Simulation summary

formula & case & theory & remark & result \\
\hline
gaseous TiFCl & name: chlorofluorotitanium & ωB97M-V//ωB97X-D3(BJ) & not checked against measurements & first adiabatic ionization energy 7.97 eV; EA (vertical) 1.12 eV \\
gaseous CHF=CF & name: 1,2-difluorovinyl radical & ωB97M-V//ωB97X-D3(BJ) & a ground state's spin is unsure & first adiabatic ionization energy 9.62 eV \\
gaseous MnF3 & name: manganese trifluoride & ωB97M-V//ωB97X-D3(BJ) & not checked against measurements & first adiabatic ionization energy 11.92 eV; EA (vertical) 2.34 eV; EA_ad 3.49 eV; anion vertical detachment energy 4.76 eV \\
gaseous GaMe2(NC4H8) & name: dimethyl(pyrrolidino)gallium & PBE0-D3(BJ)//ωB97X-D3(BJ) & not checked against measurements & first adiabatic ionization energy 7.00 eV \\
gaseous BFBr & name: bromofluoroboron & B2GP-PLYP-D3(BJ)//ωB97X-D3(BJ) & - & first adiabatic ionization energy 7.67 eV \\
gaseous SeMe2 & name: dimethylselenium & r²SCAN-D4//ωB97X-D3(BJ) & not checked against measurements & first adiabatic ionization energy 8.13 eV \\
gaseous MeNO2 & name: nitromethane & r²SCAN-D4//ωB97X-D3(BJ) & - & first adiabatic ionization energy 10.86 eV \\
gaseous CrO & name: chromium monoxide & ωB97M-V//ωB97X-D3(BJ) & - & first adiabatic ionization energy 8.01 eV \\